First-principles data

crystal; space group; system; functional; remark; result
Rb2Pd3S4; No. 70; -; HSE03; -; computed smallest direct gap 2.213 eV
RbSnCl3; No. 38; -; PET-OMat-S (machine-learned potential); doubtful: it relaxed to a cell whose proportions differ from the given one's by over 8%; formation energy per atom -1.58 eV/atom
LuSbI6; No. 5; free-standing 2D crystal, number of layers: 1; r²SCAN+D4; -; cleavage energy 0.14 J m-2
CsGaSe2; No. 15; (100) face, 10.5 Å thick; HISS; -; computed smallest direct gap 3.392 eV
InGa2Sn; No. 129; neutral tin vacancy, 32-atom simulation cell; GGA-PBEsol; doubtful; near-Fermi-level density of states (DOS, window half-width ≈ 0.4 eV) 0.516 states/eV per atom
Zr2AgIn; No. 123; -; r2SCAN meta-GGA; -; near-Fermi-level density of states (DOS, window half-width ≈ 0.4 eV) 0.761 states/eV per atom
Cu2HgSnSSe3; No. 8; arsenic atom occupying a selenium lattice site (site 1 of 2), 1 of 12 replaced; HSE06 hybrid DFT; -; computed HOMO-LUMO gap 0.000 eV
Fe2Ir; No. 12; (001) face, 5.8 Å thick; r2SCAN meta-GGA; -; work function φ 4.78 eV
Nb4N5; No. 87; (100) face, 13.7 Å thick; r2SCAN meta-GGA; doubtful: the cell may not be fully relaxed; work function φ 3.01 eV
Cd4SSe2Te; No. 121; (100) face, 12.2 Å thick; r2SCAN meta-GGA; doubtful: the cell's symmetry or starting geometry may have kept it from a lower structure; ionization potential (IP) 4.93 eV
ScSbO4; No. 109; neutral antimony vacancy, 24-atom simulation cell; GW (G0W0 from r²SCAN); -; "computed widest DOS gap near the Fermi level EF 1.079 eV; computed HOMO-LUMO gap 0.988 eV"
Ca2Au3InGa4; No. 115; thallium atom occupying an indium lattice site, 1 of 4 replaced; GGA-PBEsol; -; substitutional energy 0.55 eV